According to r²SCAN+rVV10, monoclinic Ba7B4S13 (space group C2/c, #15) has a ∂E_g/∂p of -51.9 meV/GPa, a computed derivative of the band gap with respect to ln V of 1.97 eV, a computed direct band gap deformation potential ∂E_g,dir/∂ln V of 1.76 eV and a K of 37.9 GPa.

According to r²SCAN+rVV10, orthorhombic KLi(NH2)2 (space group Pnma, #62) has a ∂E_g/∂p of 139 meV/GPa, a computed derivative of the band gap with respect to ln V of -3.76 eV, a computed direct band gap deformation potential ∂E_g,dir/∂ln V of -3.76 eV and a K of 27.0 GPa.

According to r2SCAN, BaPdO(AsO4) (space group C2/c) has a ∂E_g/∂p of -36.0 meV/GPa, a computed derivative of the band gap with respect to ln V of 2.05 eV, a computed direct band gap deformation potential ∂E_g,dir/∂ln V of 0.44 eV, a logarithmic derivative of the magnetic moment with respect to volume of 0.24 and a K of 56.9 GPa.

At the r2SCAN level, HfZr2Ni4Bi2Sb2 (space group I-42m) shows a ∂E_g/∂p of 12.7 meV/GPa, a computed derivative of the band gap with respect to ln V of -1.41 eV and a K of 111 GPa.